Simulation summary

LaYSn₂ [P4/mmm] by WC → density of states within about 0.2 eV of the Fermi level 0.924 states/eV per atom
PtCuAl [Imm2] by r2SCAN → resistivity at 300 K 7 μΩ cm
Ti₄AsN₂S [P6̄m2] by r2SCAN → lattice constant a 3.188 Å, lattice constant c 11.33 Å, density 5.434 g/cm³, mean distance to the nearest neighbour 2.232 Å
ordered Zr₀.₅Hf₀.₅NiGe₂ [P4mm] by r²SCAN+rVV10 → formation energy -0.6 eV per atom
Fe2NiSn [F-43m] by optB88-vdW → net magnetic moment 1.3 μB per atom
Sr₂Si₃Al₅ [P4̄m2] by optB88-vdW (remark: doubtful) → density of states within about 0.2 eV of the Fermi level 0.368 states/eV per atom
Sr₂PdPtH₈ [C2/m] by r²SCAN+D3(BJ) → mean electronic relative permittivity 4.981, long-wavelength refractive index (mean over directions) 2.232
Sr₅Bi₂O₂ [P4/mmm] by optB86b-vdW → formation energy -1.9 eV per atom